DFT results

monoclinic hafnium oxide (P2_1/c), complex of Sr substituting for Hf and Ta substituting for Hf (SrHf–TaHf), most stable geometry for each charge state by HSE06 hybrid DFT (remark: not checked against measurements) → relaxation volume at charge -2, Fermi level at the top of the valence band 11.8 Å^3, V_rel (q = -2, EF = CBM) 11.6 Å^3
quartz (silica) (P3_221), complex of Al substituting for Si and a Li interstitial (Al_Si–Li_i), most stable geometry for each charge state by DD-r²SCAN (remark: the supercell may bias an open shell's anisotropy; not checked against measurements) → algebraically smallest eigenvalue of Pij, the elastic dipole tensor, in the +1 charge state with EF at the valence-band edge (positive if the crystal expands) -0.8 eV, elastic dipole tensor, middle principal component, q = +1, EF at VBM, positive if the defect expands the lattice 3.4 eV, most positive principal value of the elastic dipole tensor for charge state +1, Fermi level pinned at the VBM (positive for an expansive defect) 5.4 eV